DFT-r2SCAN gives Ba8PdIn2 in C2/m a number of electrons in occupied 5p states per In atom of 3.6 and an occupied In 5p band center relative to the Fermi level of -0.76 eV. DFT-r2SCAN predicts that Pd5P in C2/m has a number of electrons in occupied 4d states per Pd atom of 9.2, an occupied Pd 4d band center relative to the Fermi level of -2.83 eV, a number of electrons in occupied 3p states per P atom of 3.3 and an occupied P 3p band center relative to the Fermi level of -5.66 eV. DFT-r2SCAN gives Mo4BeB3 in Pmm2 a number of electrons in occupied 4d states per Mo atom of 5.1, an occupied Mo 4d band center relative to the Fermi level of -3.52 eV, a number of electrons in occupied 2p states per B atom of 2.4 and an occupied B 2p band center relative to the Fermi level of -5.00 eV. DFT-r2SCAN predicts that La2Rh3Au4 in Fmmm has a number of electrons in occupied 5d states per La atom of 2.2, an occupied La 5d band center relative to the Fermi level of -3.05 eV, a number of electrons in occupied 4f states per La atom of 0.2, an occupied La 4f band center relative to the Fermi level of -2.32 eV, a number of electrons in occupied 4d states per Rh atom of 8.3 and an occupied Rh 4d band center relative to the Fermi level of -2.32 eV. DFT-r2SCAN predicts that La4Rh7As6 in Im-3m has a number of electrons in occupied 4s states per As atom of 1.5, an occupied As 4s band center relative to the Fermi level of -11.68 eV, a number of electrons in occupied 4p states per As atom of 3.5 and an occupied As 4p band center relative to the Fermi level of -4.01 eV. DFT-r2SCAN gives Sc3Ta3Ru10B4 in Amm2 a number of electrons in occupied 3d states per Sc atom of 1.8, an occupied Sc 3d band center relative to the Fermi level of -2.03 eV, a number of electrons in occupied 5d states per Ta atom of 3.7, an occupied Ta 5d band center relative to the Fermi level of -2.90 eV, a number of electrons in occupied 4d states per Ru atom of 7.3 and an occupied Ru 4d band center relative to the Fermi level of -2.59 eV. DFT-r2SCAN predicts that Sr4GeBi in C2/c has a number of electrons in occupied 6p states per Bi atom of 4.9 and an occupied Bi 6p band center relative to the Fermi level of -2.37 eV. r2SCAN+U predicts that Zn2MnF6 in R3 has a number of electrons in occupied 3d states per Zn atom of 10, an occupied Zn 3d band centre relative to the VBM of -4.66 eV, a number of electrons in occupied 3d states per Mn atom of 5.1, an occupied Mn 3d band centre relative to the VBM of -1.65 eV, a number of electrons in occupied 2p states per F atom of 5.8 and an occupied F 2p band centre relative to the VBM of -4.33 eV. DFT-r2SCAN gives Ti2VGa in P42/mmc a number of electrons in occupied 4p states per Ga atom of 2.8 and an occupied Ga 4p band center relative to the Fermi level of -2.56 eV. DFT-r2SCAN predicts that Lu2RuB6 in Pbam has a number of electrons in occupied 5d states per Lu atom of 2.1, an occupied Lu 5d band center relative to the Fermi level of -4.52 eV, a number of electrons in occupied 4f states per Lu atom of 14, an occupied Lu 4f band center relative to the Fermi level of -4.50 eV, a number of electrons in occupied 4d states per Ru atom of 7.0 and an occupied Ru 4d band center relative to the Fermi level of -3.63 eV. r2SCAN+rVV10 gives C3H3CsN2O3S in P21/c a number of electrons in occupied 5p states per Cs atom of 6.0, an occupied Cs 5p band centre relative to the VBM of -5.76 eV, a number of electrons in occupied 2p states per C atom of 2.9, an occupied C 2p band centre relative to the VBM of -4.36 eV, a number of electrons in occupied 2p states per O atom of 4.9 and an occupied O 2p band centre relative to the VBM of -2.59 eV. DFT-r2SCAN predicts that Sc5Co4Ag in P4/mmm has a number of electrons in occupied 3d states per Sc atom of 2.0, an occupied Sc 3d band center relative to the Fermi level of -1.69 eV, a number of electrons in occupied 3d states per Co atom of 7.9, an occupied Co 3d band center relative to the Fermi level of -1.73 eV, a number of electrons in occupied 4d states per Ag atom of 9.8 and an occupied Ag 4d band center relative to the Fermi level of -5.28 eV.